{"compound": "Fe2 Mn2 Ni1", "space_group": "I4mm", "system": "uniaxially strained by +0.5% along [001]", "method": "r2SCAN+rVV10", "calculated band gap [eV]": 0.00}
{"compound": "Zr2MoAu", "space_group": "P4/mmm", "method": "PET-OMAD-S (machine-learned potential)", "volume [Å³ per atom]": 18.7}
{"compound": "O12 Sc5 W1 Y1", "space_group": "P1", "method": "PET-MAD-S 1.6 (machine-learned potential)", "transverse speed of sound in a polycrystal [km/s]": 3.868, "elastic Debye temperature [K]": 566.5}
{"compound": "Cd1 Mg1 Se3 Zn1", "space_group": "P1", "method": "WC", "remark": "doubtful: it includes the strain energy of another functional's geometry", "formation energy [eV per atom]": -0.80}
{"compound": "Al4 La1 Nb2", "space_group": "I4/mmm", "method": "MACE-MPA-0 (machine-learned potential)", "volume [Å³ per atom]": 19.4}
{"compound": "Ag1 Ba1 Mg2 Si1", "space_group": "I4mm", "method": "PBEsol", "lowest optical phonon at the zone centre (negative if imaginary) [cm⁻¹]": 93.10, "resistivity from phonons at 300 K (in the basal plane) [μΩ cm]": 21.48, "resistivity from phonons at 300 K (along c) [μΩ cm]": 16.98, "electron-phonon coupling constant λ": 0.265, "electrons' mean free path at 300 K [nm]": 9.723}
{"compound": "Sc2RuNi", "space_group": "Fm-3m", "method": "PBEsol", "density of states within about 0.2 eV of the Fermi level [states/eV per atom]": 0.431, "mean Fermi velocity [10⁵ m/s]": 4.358, "shear modulus (Hill average) [GPa]": 60.18, "Young's modulus (Hill average) [GPa]": 157.9, "elastic constant C11 [GPa]": 216.8, "elastic constant C12 [GPa]": 101.6}
{"compound": "Ag2ZnSnS4", "space_group": "I-42m", "system": "+1% biaxial strain in the (110) plane", "method": "PET-OMAD-S (machine-learned potential)", "volume [Å³ per atom]": 22.5}